V_O–2H complex near the interface of a-Al2O3 on a-InGaZnO4, 5.1 angstroms inside the Al2O3 (amorphous) from interface 1 / r2SCAN (remark: one site in one model; shallow levels aren't counted; the passivant doesn't stay bonded at the defect) / stable charge with the Fermi level at the VBM of amorphous InGaZnO4 4 e / stable charge with the Fermi level at the CBM of amorphous InGaZnO4 2 e
O vacancy with added H near the amorphous SiO2/amorphous InGaZnO4 interface, 1.3 angstroms inside the InGaZnO4 (amorphous) from interface 1 / TASK (remark: one site in one model; shallow levels aren't counted; the passivant doesn't stay bonded at the defect; includes a wider rearrangement of the stack) / stable charge with the Fermi level at the VBM of amorphous InGaZnO4 3 e / stable charge with the Fermi level at the CBM of amorphous InGaZnO4 1 e